First-principles data

rev-vdW-DF2//r2SCAN+rVV10 gives the reaction CH3* + H* → CH4(g) (recombinative desorption) at the two atoms of one dimer (Si-CH3 and Si-H) on otherwise Cl-covered Si(001)-2×1 (2.36 nm² cell) (remark: r2SCAN+rVV10 missed its lab check on barriers; the reference surface relaxed to a lower form) an activation barrier of 2.67 eV and a reverse barrier (from the adsorbed products) of 0.95 eV.
optB88-vdW//r2SCAN+rVV10 predicts that bis(cyclopentadienyl)ruthenium adsorbed on a full inhibitor layer of butanethiol (bound by BuSH → C4H9S* + ½ H2; 5.7 per nm²), less one molecule per cell, on bare (0001) face of ruthenium (1.57 nm² cell) (remark: not checked against measurements) has a molecular adsorption energy (negative if bound) of -0.67 eV.
r2SCAN+rVV10 predicts that Ge_Mo defect in a free-standing 2H-MoSe₂ monolayer (remark: such values missed their lab check) has a transition level above valence band (+1/0) of 0.05 eV, a transition level below conduction band (+1/0) of 1.52 eV, a transition level relative to the vacuum level (+1/0) of -5.53 eV, a transition level above valence band (0/-1) of 0.86 eV, a transition level below conduction band (0/-1) of 0.71 eV and a transition level relative to the vacuum level (0/-1) of -4.72 eV.
r2SCAN+rVV10 gives the H adatom on GaN(0001) with 3/4 of the top-layer Ga atoms capped by NH₂ and 1/4 by NH₃ (coverage 0.95 per nm²) (remark: a self-trapped state could be lower; the gap nearly closes, so it's sensitive to the cell and method; the slab has an unscreened polarization field) a nonlocal dispersion term of the adsorption energy of -0.08 eV, a zero-point energy change on adsorption of 0.33 eV and a highest harmonic wavenumber of the adsorbate of 2766 cm-1.
transition-state theory on PBE0-D3(BJ) on r2SCAN+rVV10 geometries predicts that one Ar atom in FSG (SiOF) with 7 at.% F (modeled as Si₃₆F₈O₆₈) (remark: not checked against measurements; the glass is a bond-switching model; may hold only below about 10^5 Pa; uncertain by an order of magnitude or more; a real film may be far more permeable) has a log10 of the permeability in mol/(m s Pa) (dilute gas, 25 °C, median over 5 cells) of -27.2.
HSE06 hybrid DFT predicts that a Si monovacancy neighboring N substituting for C (VSi–NC) in 4H-SiC (4H polytype, charge 0, spin 3/2, on the hexagonal site of C and the quasi-cubic site of Si, about Cs symmetry, nucleus: Si with 4 C at 1.84 to 1.89 Å, 1.84 Å from the atom with the most spin, mean of 3 alike) (remark: a state with opposed spins is lower; not HSE06's ground state; the isotropic part lacks core polarization) has a principal ²⁹Si hyperfine value (smallest in size) of 10.7 MHz, a principal ²⁹Si hyperfine value (middle in size) of 10.9 MHz and a principal ²⁹Si hyperfine value (largest in size) of 11.2 MHz.
rev-vdW-DF2 predicts that S substituting for Si at the coincidence interface of C54 TiSi2(001) with two sheets of graphene (one solute atom per 0.59 nm², matched at 1:4 surface cells, rotated by 0.1°, graphene strained by -2.8% and -3.4%, with a the shortest axis and c the longest) (remark: the same calculation in r2SCAN missed its lab check; an idealized interface, with no sites tried inside the graphene) has a Rice-Wang change in the work of separation per solute atom (negative if embrittling) (solute on the TiSi2 fracture surface) of -0.17 eV.
HSE06 on r2SCAN geometries gives an H atom (neighbours Zn at 1.67 Å (which has 3 O), Zn at 2.05 Å (4 O), In at 2.15 Å (5 O); nearest O at 2.60 and 2.61 Å) at an O vacancy holding one H (charge 0; as H on metal; the missing O was bonded to 1 In, 1 Ga and 2 Zn; nearest metals Zn at 1.7 Å, Zn at 1.9 Å, Ga at 2.2 Å, In at 2.4 Å and Ga at 3.5 Å) in amorphous 1:4:1 indium-gallium-zinc oxide (remark: a learned potential made the glass; this form is never the stable one in HSE06) a net s spin on the atom (in its PAW sphere) of 0.001 electrons.
GGA-PBEsol gives the Σ53 (6-41)[11-2] symmetric tilt grain boundary in bcc Mo (remark: not checked against measurements) a work of separation of 4.66 J/m².
r2SCAN+rVV10 + transition-state theory with a kT/h prefactor gives a Si3≡C• dangling bond near the SiO₂/4H-SiC polar-face interfaces, model 3 (0.8 Å into the 4H-SiC from interface 2, the C face, (000-1), of 4H-SiC against SiO2, total charge 0, reaction: C• + H2 → C-H + H) (remark: one path at one site in one model; the same calculation in HSE06 missed its lab check) a log10 of the zero-point-corrected forward rate per second (at 125 °C) of 6.6, a log10 of the zero-point-corrected forward rate per second (at 400 °C) of 9.4, a log10 of the zero-point-corrected reverse rate per second (at 125 °C) of 7.6 and a log10 of the zero-point-corrected reverse rate per second (at 400 °C) of 10.0.
PBEsol on r2SCAN geometries gives an interstitial Li atom in porous organosilicate glass (SiCOH) with two methyls per three Si atoms (charge +1, Fermi level at mid-gap, mean over cells' lowest sites) (remark: not checked against measurements; the glass is a bond-switching model) a solution energy (against bulk Li) of -1.34 eV and a solution energy (against a free Li atom) of -3.01 eV.
r2SCAN+rVV10 predicts that the etch step (*O)Si(CH3)3 + H2O(g) → *OH + Si(CH3)3(OH)(g) (H2O breaking the last Si-O back bond) on trimethylsilylated α-cristobalite SiO₂(101) with 2.4 OSiMe3 and 2.4 OH per nm² (1.63 nm² cell) has a Bader charge of the reacting Si atom at the transition state of 3.02 e and a Bader charge of the reacting H atom at the transition state of 0.64 e.
HISS gives the H interstitial neighboring substitutional Sn (Hᵢ–Sn_Ge) in diamond-cubic Ge (space group Fd3̄m) (net spin 1 μB at charge 0 and 0 μB at charge -1) (remark: one charge is never the lowest (negative U); from an extrapolated curve; such barriers missed their lab check, and real ones can be far lower) a classical capture barrier from the configuration-coordinate curves (hole capture at charge -1) of 0.27 eV.
harmonic transition-state theory on r2SCAN+rVV10//rev-vdW-DF2 gives the elementary step *CH₂OH → *HCHO + *H on the Si/Ti-terminated (131) facet of TiSi₂ (C54 structure, a < b < c) (remark: the same calculation in rev-vdW-DF2 missed its lab check on barriers) a log10 of the forward rate constant in s⁻¹ (200 °C) of 8.1, a log10 of the forward rate constant in s⁻¹ (300 °C) of 8.8, a log10 of the forward rate constant in s⁻¹ (400 °C) of 9.3 and a log10 of the backward rate constant in s⁻¹ (300 °C, per site at unit coverages) of 3.1.
HSE06 hybrid DFT gives an O monovacancy neighboring Al substituting for Sn (VO–AlSn) in cassiterite (SnO₂) (charge +2, spin 1/2, about Cs symmetry, nucleus: O with 1 Al at 2.03 Å and 2 Sn at 2.24 to 2.26 Å, with the most spin) a net p spin on the atom (in its PAW sphere) of 0.700 electrons.
transition-state theory on r2SCAN+rVV10 predicts that one Ne atom in phosphorus-doped oxide (PSG) with 1 P per 8 Si (Si₃₂P₄O₇₄ cell) (at one cell's bottleneck, in a ring of 9 Si, 1 P and 10 O atoms, centred 2.15 Å from the nearest atom of the undisturbed glass, closest contact Ne to O 2.46 Å) (remark: not checked against measurements; the glass is a bond-switching model; uncertain by an order of magnitude or more; a real film may be far more permeable) has a log10 of the permeability in mol/(m s Pa) (that cell's, dilute gas, 25 °C) of -18.4, a log10 of the permeability in mol/(m s Pa) (that cell's, dilute gas, 200 °C) of -16.6, a log10 of the permeability in mol/(m s Pa) (that cell's, dilute gas, 400 °C) of -15.7 and a log10 of the permeability in mol/(m s Pa) (that cell's, dilute gas, 900 °C) of -14.8.
PBEsol + defect scattering theory gives a Cl-for-Al substitution in Ni₂Al₃ (space group #164) (the 2d Al site) (remark: not checked against measurements) a residual resistivity in the dilute limit (averaged over directions) of 25.5 μΩ cm per at.%.
B3LYP-D4/C-PCM with 12 explicit outer waters predicts that [Pd(NH₃)₄]2+ in water (square planar, singlet) (remark: a structure keeps a stray imaginary mode) has a mean bond length from Pd to ammonia of 2.061 Å, a number of hydrogen bonds donated to the outer waters of 6 and a number of hydrogen bonds accepted from the outer waters of 0.00.
r2SCAN-D4//ωB97X-D3(BJ) predicts that H-atom loss on electron ionization of gaseous WHF₄ (products: WF₄⁺ + H + 2 e⁻) (remark: not checked against measurements) has a thermochemical threshold energy at 0 K of 11.12 eV.
ωB97M-V/SMD//B3LYP-D4 predicts that the breaking of the Ge-O bond in a cluster model of GeO₂, Ge(OH)₂F-OGe(OH)₃, by HF with H₃O⁺ participation in the aqueous phase (3 further explicit waters, etchant at 1 mol/L, its parts already together, associative path) (remark: this method missed its lab check) has a Gibbs energy of the reactant complex relative to the separated reactants (25 °C) of 15.9 kJ/mol, a Gibbs energy of the first transition state relative to the separated reactants (Ge-F forms, 25 °C) of 26.0 kJ/mol, a Gibbs energy of the first intermediate relative to the separated reactants (adduct, 25 °C) of 4.8 kJ/mol, a Gibbs energy of the second transition state relative to the separated reactants (H transfer, 25 °C) of 5.6 kJ/mol, a Gibbs energy of the second intermediate relative to the separated reactants (adduct, 25 °C) of 3.8 kJ/mol and a Gibbs energy of the product complex relative to the separated reactants (25 °C) of -4.5 kJ/mol.
rev-vdW-DF2 gives an ordered monolayer of the thiol C6H5F9S (R-SH → RS* + H*, R = 1H,1H,2H,2H-perfluorohexyl, H* on a surface anion) on clean α-Al₂O₃(0001) surface (2.04 molecules per nm², 2 per cell) a number of gauche bonds in the tails of 2 per cell, a mean number of bonds to the surface of 2 per molecule, a mean bond length from the molecule's F to the surface's Al of 1.98 Å and a mean bond length from the molecule's S to the surface's Al of 2.24 Å.
r2SCAN+SOC gives In (space group I4/mmm) (remark: not checked against measurements) a squared Drude plasma energy (along a) of 109 eV² and a squared Drude plasma energy (along c) of 115 eV².
RPBE + harmonic transition-state theory on rescaled r2SCAN geometries and vibrations predicts that Arᵢ diffusion in Cu (space group Fm3̄m) (at rest Ar takes a site of Cu and pushes that atom out) (remark: not checked against measurements; the small cell strains the interstitial, raising its energy; the small cell strains the saddle, raising its energy; most of the impurity would be trapped at vacancies, so a measured diffusivity would be lower; reaching this path from the most stable site may cost more) has a log10 of the diffusivity in m²/s (100 °C) of -14.6, a log10 of the diffusivity in m²/s (400 °C) of -11.4, a log10 of the diffusivity in m²/s (800 °C) of -9.9, an activation energy of diffusion (Arrhenius slope at 400 °C) of 0.53 eV and a log10 of the diffusion prefactor D0 in m²/s (400 °C) of -7.4.
transition-state theory on rev-vdW-DF2//r2SCAN+rVV10 (no better than guessing on published processes) predicts that the initial uptake of tetrakis(dimethylamido)hafnium after the inhibitor acetic acid (100 Pa; a full layer wherever it stays) on clean W(110) versus NH₂-terminated AlN(0001) with one quarter of the top Al atoms carrying NH₃ instead (precursor at 10 Pa) (remark: this method missed its lab check on sticking probabilities; first steps on ideal surfaces, not a film's selectivity; this approach missed its lab check on selectivity; uptake on W(110) is rough) has a log10 of the uptake rate on W(110) over that on AlN (150 °C) of -27.3, a log10 of the uptake rate on W(110) over that on AlN (250 °C) of -22.5 and a log10 of the uptake rate on W(110) over that on AlN (350 °C) of -19.3.
r2SCAN meta-GGA predicts that the C40 TaSi₂(0001)/C40 TaSi₂(0001) interface with 6.7 × 10¹⁴ F atoms/cm² (listed from the bottom up, close-packed rows parallel) (remark: an idealized interface) has a net Bader charge per area of the F of -6.0 e/nm².
harmonic transition-state theory on r2SCAN+rVV10//rev-vdW-DF2 gives bond cleavage in MoO(NH)Cl* yielding MoONCl* and H* on the Mo/N-terminated (001) facet of β-phase Mo₂N (remark: the same calculation in rev-vdW-DF2 missed its lab check on barriers) a log10 of the forward rate constant in s⁻¹ (200 °C) of 4.1, a log10 of the forward rate constant in s⁻¹ (300 °C) of 5.7, a log10 of the forward rate constant in s⁻¹ (400 °C) of 6.8 and a log10 of the backward rate constant in s⁻¹ (300 °C, per site at unit coverages) of 2.1.
B2GP-PLYP-D3(BJ)//ωB97X-D3(BJ) gives the gas-phase electron-impact dissociative ionization WO(NH₂) + e⁻ → NH₂⁺ + WO + 2e⁻ (remark: not checked against measurements; a ground state's spin is unsure) a thermochemical threshold energy at 0 K of 14.95 eV.
BEEF-vdW on rev-vdW-DF2 geometries predicts that an ordered monolayer of the thiol C6H5F9S (R-SH → RS* + H*, R = 1H,1H,2H,2H-perfluorohexyl, H* on a surface anion) on bare monoclinic HfO2(-111) (2.29 molecules per nm², 1 per cell) (remark: not checked against measurements) has a reaction energy per molecule (from the uncoated surface and the gas, negative if favourable) of -1.56 eV.
PBE0-D3(BJ)//ωB97X-D3(BJ) predicts that the gas-phase dissociative ionization e⁻ + CF2=CFCH=CH2 → CF2CFCHCH + H⁺ + 2 e⁻ (parent molecule: 1,1,2-trifluoro-1,3-butadiene) has a thermochemical threshold energy at 0 K of 18.32 eV.
HSE06 ΔSCF on r2SCAN+rVV10 geometries predicts that an O atom (in ClMoO2; bonded to Mo) of reacted MoO2Cl2 (split into ClMoO2 (on F, O and Zn) and Cl (on Zn)) on fluorinated wurtzite ZnO(10-10), with 11.9 F per nm² (coverage 0.75 per nm²) (remark: not checked against measurements; the surface is metastable, as it has a lower form; other products may be lower; less sure, as electrons probably drifted into a level that the hole pulls down) has a core-level O 1s binding-energy shift (relative to O bonded to Mo in gaseous MoO2Cl2) of -0.27 eV.
rev-vdW-DF2 gives Ta(NH₂)Cl₂* → TaCl₂* + NH₂* on the N-terminated ε-TaN(101̄1) surface (remark: this method puts whole depositions too far uphill) a reaction energy (each species adsorbed separately) of -0.32 eV.
r2SCAN-D4/SMD//B3LYP-D4 with no outer waters gives the reaction [TaO(OH)₃(H₂O)₂] + C₅H₂F₆O₂ ⇌ [Ta(C₅HF₆O₂)(OH)₄] + 2 H₂O in aqueous solution (ligand, in any protonation state: hexafluoroacetylacetonate) (remark: not checked against measurements, and ωB97M-V/SMD's mean absolute error on binding constants is 8.1 log units) a log10 of the equilibrium constant at 25 °C of 9.6.